DFT results

isolated aluminum adatom on the (100) surface of copper subjected to 3% tensile biaxial strain | transition-state theory on r²SCAN+rVV10 (remark: not checked against measurements) | site-to-site jump frequency per path along the easiest direction at 25 °C 390 s⁻¹ | site-to-site jump frequency per path along the easiest direction at 100 °C 44000 s⁻¹ | site-to-site jump frequency per path along the easiest direction at 250 °C 9.8e+06 s⁻¹ | site-to-site jump frequency per path along the easiest direction at 400 °C 2e+08 s⁻¹